Computed values

We ran PBE+D3(BJ) on Mg2Zn3S5 (space group R3m) (remark: doubtful: it includes the strain energy of another functional's geometry) and found that its enthalpy of formation is -1.1 eV atom⁻¹.